Calculated properties

With PBE0-D3(BJ)//ωB97X-D3(BJ), we obtain for the removal of one hydrogen atom from an isolated MoH2Cl3 molecule to leave MoHCl3 (remark: not checked against measurements) a bond strength (BDE, 0 K) of 1.83 eV.
Calculations on an O vacancy holding two H in amorphous In-Zn oxide (In:Zn = 1:1) (mean over sites, Fermi level at the conduction band minimum, against ½O2 and ½H2) with HSE06 (relaxed in HSE06) (remark: a learned potential made the glass; not checked against measurements) yield an E_f (q = +2) of 1.79 eV and an E_f (q = 0) of 3.91 eV.
With r²SCAN+rVV10, we obtain for the C-on-S substitutional defect in suspended monolayer 2H-WS2 subjected to 2% equibiaxial tension (remark: not checked against measurements) a formation energy when neutral (from graphite and α-S) of 3.79 eV.
Calculations on an O atom (bonded to 3 In; 2.77 Å from the defect) at an O vacancy holding two H (charge +2; as one H on metal and a hydroxyl; the missing O was bonded to 2 In and 2 Zn; nearest metals Zn at 1.7 Å, Zn at 1.9 Å, In at 2.9 Å, In at 3.4 Å and Ga at 3.5 Å) in InGaZnO4 (amorphous, quench rate = 270 K/ps) with LAK on r²SCAN geometries (remark: such values missed their lab check; a learned potential made the glass; includes a lasting rearrangement of the glass) yield a ¹⁷O quadrupole coupling constant (C_Q) of 6.18 MHz.
With HSE06, we obtain for Cr on Ga's site in β-Ga2O3 in C2/m (on the 4i site with 6 O neighbours at a mean 2.00 Å) a shortest Cr–O bond length, q = +1 of 1.84 angstrom, a magnitude of the Cr displacement from its lattice site for defect charge +1 of 0.03 angstrom, a shortest Cr–O bond length, q = 0 of 1.96 angstrom and a magnitude of the Cr displacement from its lattice site for defect charge 0 of 0.05 angstrom.
With r2SCAN, we obtain for a Si dangling bond (backed by two Si and one Ge) near the interface of HfO2/SiO2 on Si0.75Ge0.25(001) strained to Si (0.4 Å into the Si0.75Ge0.25 from interface 1, the upper (001) face of Si0.75Ge0.25 against SiO2, total charge 0, reaction: Si• + H2 → Si-H + H) (remark: one path at one site in one model; the released atom ends up bonded, not free; the same calculation in HSE06 missed its lab check) an energy change from the isolated neutral dangling bond and gaseous H2 to the initial state of -0.26 eV and a total-energy change from separated reactants to separated products of 1.20 eV.
Calculations on the reaction MoH2(Cp)* → MoH2* + (Cp)* on Si-terminated tetragonal MoSi2(112) with harmonic transition-state theory on r²SCAN+rVV10//rev-vdW-DF2 (remark: the same calculation in rev-vdW-DF2 missed its lab check on barriers; the surface itself rearranges; a much lower path may exist; the saddle is mainly another motion than the bond's breaking) yield a log10(k_rev/s⁻¹) at 300 °C, per site at unit coverages of 4.7.
Calculations on the gas-phase reaction SiMeCl3 → SiCl3 + Me with PBE0-D3(BJ) yield a bond dissociation enthalpy, ΔH_298 of 379.8 kJ/mol and a ΔrS(298 K, 1 bar) of 165 J/(mol K).